Simulation summary

Within rev-vdW-DF2, the loss of one H atom from adsorbed HCOOH to the Ru(10-15) surface, leaving COOH* and H*, at an oxygen precoverage of 8.9 atoms per nm² (periodic surface cell of 1.35 square nanometres) (remark: this method missed its lab check on clean surfaces' barriers; the layer rearranges into a higher form than its reference, and a lower one may exist; the search may have missed a lower arrangement of the layer) is found to have a reaction barrier measured from the adsorbed reactant of 0.99 eV and an activation barrier for the back reaction starting from separately adsorbed products of 0.67 eV.
Rh(cod)(Cp)* → Rh(cyclo[CCH2CH2CHCHCH2CH2CH])(Cp)* + H* on Rh(100) (cod: 1,5-cyclooctadiene) was studied in RPBE//rev-vdW-DF2 (remark: only an estimate, as no saddle converged), where its reaction barrier measured from the adsorbed reactant equals 0.94 eV and its energy of the activated complex relative to the reactant in the gas phase equals 0.67 eV.
the CCHCCH(O)CH2CH2CC* fragmentation step giving CCCH2CH2CH(C)O* + CHC* on an Ir(100) slab was studied in RPBE//rev-vdW-DF2, where its reaction barrier measured from the adsorbed reactant equals 1.43 eV.
the reaction MoCl4* → MoCl3* + Cl* on Mo(321) precovered with 12.6 NH per nm² (1.11 nm² cell) was studied in rev-vdW-DF2 (remark: this method missed its lab check on clean surfaces' barriers; it may split as it lands), where its reaction barrier measured from the adsorbed reactant equals 0.93 eV.